Computed values

Pd on Rh(100), at 330 K and 0.05 ML/s by PBE hop and exchange barriers with kinetic Monte Carlo → fraction of atoms exchanged into the seed layer 0.0 %
palladium deposited at 0.001 monolayers per second on the (100) face of palladium at 400 K and +2% strain by PBE hop and exchange barriers with kinetic Monte Carlo → fraction of atoms exchanged into the seed layer 0.0 %
Al/Al(100) at 235 K and 0.1 ML/s by PBE hop and exchange barriers with kinetic Monte Carlo → fraction of atoms exchanged into the seed layer 0.0 %
Ag/Ag(100) at 345 K and 100 ML/s by PBE hop and exchange barriers with kinetic Monte Carlo → fraction of atoms exchanged into the seed layer 0.0 %